Simulation summary

bare β-Si3N4(0001), C atom (in C4F5; bonded to 2 F and 2 C) of reacted octafluorocyclobutane (split into C4F5 (on N and Si) and 3 × F (on Si)), coverage 0.67 per nm² by PBEsol ΔSCF on r2SCAN+rVV10 geometries (remark: not checked against measurements; the surface is metastable, as it has a lower form; other products may be lower; less sure, as electrons probably drifted into a level that the hole pulls down) → core-level C 1s binding-energy shift (relative to C bonded to 2 F and 2 C in gaseous C4F8) -1.81 eV
amorphous In-Ga-O with In:Ga = 1:2, In atom (bonded to 6 O at 2.07 to 2.35 Å), defect-free, quenched sample 8 by DFT-r2SCAN (remark: such values missed their lab check, which had only other elements; a learned potential made the glass; the sign means little, as η is near 1) → ¹¹⁵In quadrupolar coupling constant C_Q 239 MHz, asymmetry η_Q of the quadrupole coupling tensor 0.96
bare Si(111), with adatoms and rest atoms (2×2), C atom (bonded to 2 O and C, and to Si of the surface) of intact adsorbed acetic acid, coverage 0.65 per nm² by HSE06 ΔSCF on r2SCAN+rVV10 geometries (remark: not checked against measurements; the real surface's full reconstruction is left out; at best metastable, as a reacted form is lower; a bond of the surface opens) → C 1s core-electron binding energy shift (ΔCEBE) relative to C bound to 2 O and C in an isolated AcOH molecule -3.44 eV
reaction Ni(CH3C(O)CHC(CH2)O)(acac)* → Ni(acac)* + CH3C(O)CHC(CH2)O* on Al-terminated NiAl(100), acac: acetylacetonate by optB88-vdW//rev-vdW-DF2 (remark: the same calculation in rev-vdW-DF2 missed its lab check; the barrier may be far too high, as the path may not begin at the reactant's lowest pose) → intrinsic activation energy of the surface step, from the adsorbed reactant 0.77 eV
bare (100) face of MgO, C atom (bonded to 3 H and C; one of 3 alike) of intact adsorbed AlEt3, coverage 0.71 per nm² by PBEsol ΔSCF on r2SCAN+rVV10 geometries (remark: its lab check passed, but had no case like this) → C 1s core-level binding energy (CLBE, from the surface's pre-adsorption vacuum level, aligned to one measured peak) 288.97 eV
fluorinated (-111) surface of monoclinic HfO2 with 18.3 fluorine atoms per square nanometer, one impact of a neutral 25 eV Ar atom, incident at 75° from the normal, on a line that passes 0.66 Å from F 1.8 Å above the top and 1.29 Å from F 1.0 Å above the top, slab at 0 K, depths below the host's highest atom, negative above it by r2SCAN molecular dynamics (remark: one trajectory, not a mean) → potential energy gained by the system at time 167.7 fs 5.09 eV, potential energy gained by the system at time 209.7 fs 5.65 eV
amorphous In-Zn oxide (In:Zn = 1:1), In atom (with a share of the trapped electrons; neighbours O at 2.13, 2.14, 2.15 and 2.45 Å; nearest metal Zn at 2.76 Å; 1.9 Å from the defect) at an O vacancy (charge 0; the missing O was bonded to 1 In and 2 Zn; nearest metals Zn at 1.4 Å, Zn at 1.7 Å, In at 1.9 Å, Zn at 3.4 Å and Zn at 3.5 Å) by HSE06 on r2SCAN geometries (remark: such values missed their lab check, which had only other elements; a learned potential made the glass) → ¹¹⁵In quadrupolar coupling constant C_Q 94 MHz, asymmetry η_Q of the quadrupole coupling tensor 0.68
the aqueous oxidation of the Ge-Sn bond of GeF3-SnH3 (a cluster model of GeSn) by H2O2, 3 further explicit waters, etchant at 1 mol/L, an alternative to the lowest path found, multistep oxidation by ωB97M-V/C-PCM//B3LYP-D4 (remark: this method missed its lab check; rough, as a constrained structure stands in for a saddle) → overall free-energy barrier ΔG‡ (25 °C, largest climb from the reactants or any earlier minimum) 93.7 kJ/mol